DFT-r2SCAN run on In34N36W (01-11) (space group P3) (remark: may be polar) finished: surface formation energy = 1.7 J/m²
r2SCAN+rVV10 run on Heusler GaRu2Ta (100) finished: surface formation energy = 3.5 J/m²
DFT-r2SCAN run on BiBr2ClSSe3W2 (space group P-1) finished: formation enthalpy = -0.8 eV/atom
DFT-r2SCAN run on LiMnPd2 (space group Fm-3m), (221) surface finished: vacuum work function = 3.8 eV
r2SCAN+rVV10 run on GaHfSb (space group P4/nmm) finished: modulus of rigidity (G) = 45 GPa, Young's modulus = 118 GPa
a fit to the RPA's screening (on r2SCAN's bands) run on BaCaH4 (space group P4/nmm) finished: range-separation parameter μ = 1.21 Å⁻¹
DFT-r2SCAN run on Cd4Co2Ir9Ta3 (space group Cmmm) finished: calculated density = 16.91 g cm⁻³, formation energy ΔEcp relative to the most competing phases = 131 meV/atom, energy of cohesion = 6.02 eV/atom, density of states at the Fermi level = 0.42 per eV per atom
DFT-r2SCAN run on FeGa (10-10) (space group R-3m) finished: surface formation energy = 1.6 J/m²
DFT-HSE06 run on GeHf3O8 (space group P-43m) finished: calculated minimum direct band gap = 6.15 eV, calculated band gap with SOC = 6.12 eV
DFT-HSE06 run on CuF3Hf15O45Sr16 (space group P1) finished: calculated band-gap energy = 3.4 eV
r2SCANh run on Si3C3H4 (space group Imm2), neutral Si vacancy, Si-rich finished: E_form = 0.2 eV
DFT-r2SCAN run on NiSb2Y2 (space group P-4m2) finished: bulk modulus B0 = 79 GPa